Calculated properties

We ran transition-state theory with Eckart tunneling on r2SCAN-D4//ωB97X-D3(BJ) on the gas-phase ligand exchange MoCp2Cl2 + SiH3N(CH3)2 → Mo(N(CH3)2)Cp2Cl + SiH3Cl (remark: not checked against measurements; part of the path wasn't followed, so the barrier may be higher) and found that its log10 k at 100 °C (high-pressure limit, k in cm³ molecule⁻¹ s⁻¹) is -36.9, its log10 k at 200 °C (high-pressure limit, k in cm³ molecule⁻¹ s⁻¹) is -32.7, its log10 k at 300 °C (high-pressure limit, k in cm³ molecule⁻¹ s⁻¹) is -30.0 and its log10 k at 400 °C (high-pressure limit, k in cm³ molecule⁻¹ s⁻¹) is -28.1.

When the homogeneous gas-phase protolytic reaction between Al(CH$_3$O)(CH$_3$)Cl and CH$_3$OH producing Al(CH$_3$O)$_2$Cl and CH$_4$ is calculated with transition-state theory with Eckart tunneling on ωB97M-V//ωB97X-D3(BJ) (remark: this method missed its lab check on rates; overstated, as the saddle lies below the reactants), the log10 k at 100 °C (high-pressure limit, k in cm³ molecule⁻¹ s⁻¹) is -13.3, the log10 k at 200 °C (high-pressure limit, k in cm³ molecule⁻¹ s⁻¹) is -13.6, the log10 k at 300 °C (high-pressure limit, k in cm³ molecule⁻¹ s⁻¹) is -13.7 and the log10 k at 400 °C (high-pressure limit, k in cm³ molecule⁻¹ s⁻¹) is -13.8.

When the gas-phase formation of W(OH)3Cl2 and HCl from W(OH)2Cl3 and H2O by protonolysis is calculated with transition-state theory with Eckart tunneling on PW6B95-D3(BJ)//ωB97X-D3(BJ) (remark: the same calculation in ωB97M-V missed its lab check on rates; strong spin-orbit coupling is left out), the log10 k at 100 °C (high-pressure limit, k in cm³ molecule⁻¹ s⁻¹) is -15.9, the log10 k at 200 °C (high-pressure limit, k in cm³ molecule⁻¹ s⁻¹) is -15.5, the log10 k at 300 °C (high-pressure limit, k in cm³ molecule⁻¹ s⁻¹) is -15.2 and the log10 k at 400 °C (high-pressure limit, k in cm³ molecule⁻¹ s⁻¹) is -14.9.

When the homogeneous gas-phase protolytic reaction between PtF$_6$ and CH$_3$OH producing Pt(CH$_3$O)F$_5$ and HF is calculated with transition-state theory with Eckart tunneling on r2SCAN-D4//ωB97X-D3(BJ) (remark: the same calculation in ωB97M-V missed its lab check on rates; in ωB97M-V at 300 °C it's limited by collisions, so only an upper bound; overstated, as the saddle lies below the reactants; strong spin-orbit coupling is left out), the log10 k at 100 °C (high-pressure limit, k in cm³ molecule⁻¹ s⁻¹) is -12.4, the log10 k at 200 °C (high-pressure limit, k in cm³ molecule⁻¹ s⁻¹) is -12.3, the log10 k at 300 °C (high-pressure limit, k in cm³ molecule⁻¹ s⁻¹) is -12.2 and the log10 k at 400 °C (high-pressure limit, k in cm³ molecule⁻¹ s⁻¹) is -12.1.